Q: What does r²SCAN give for HfPbO4 (No. 47) (on the lattice of HfSnO4)?
A: The avg. NN distance rNN is 2.056 Å and the mean bond length between the Pb site and its 6 nearest neighbours is 2.095 Å.

Task: estimate the r²SCAN result for ordered Mg0.25Cd0.25Zn0.5Te0.25Se0.75 (No. 8) (+2.25% shear strain between [010] and [001]).
Answer: avg. NN distance rNN 2.529 Å, smallest first-neighbour distance of zinc 2.461 Å and maximum first-shell bond length around zinc 2.642 Å

Q: What does HSE06 give for Rb2AsAgCl6 (No. 225) (on the lattice of Rb2ScAgCl6)?
A: The avg. NN distance rNN is 2.757 Å and the mean bond length between the As site and its 6 nearest neighbours is 2.493 Å.

Task: estimate the r²SCAN result for In3AlP2As2 (R3m) (on the lattice of Ga3AlP2As2).
Answer: avg. NN distance rNN 2.376 Å and mean bond length between the In site and its 4 nearest neighbours 2.437 Å